Calculated properties

Formula  Case  Theory  Remark  Result
α-quartz SiO2(0001) with 9.7 geminal silanols per nm²  etch step (*O)2Si(OH)2 + HF(g) + NH3(g) → (*O)SiF(OH)2 + *OH + NH3(g) (HF breaking the Si-O back bond, with NH3 as the proton's relay), 1.44 nm² cell  ωB97M-V//r2SCAN+rVV10  not checked against measurements; a proton is already shared or passed in the adsorbed state  co-adsorption energy of both molecules before reaction (negative if bound) -1.15 eV
β-Si3N4(10-10) with 4.5 NH2 and 4.5 NH per nm²  etch step (*N)3Si(OH) + H2O(g) + H2O(g) → (*N)2Si(OH)2 + *NH + H2O(g) (H2O breaking the Si-N back bond, with a second H2O as the proton's relay), 1.32 nm² cell  rev-vdW-DF2//r2SCAN+rVV10  not checked against measurements  co-adsorption energy of both molecules before reaction (negative if bound) -1.23 eV; reaction energy (from the separated reactants to the separated products) 0.30 eV; reaction energy (from the separated reactants to the separated products, at the best site found) -0.38 eV; reaction energy (from the separated reactants to the adsorbed products, before desorption) 0.01 eV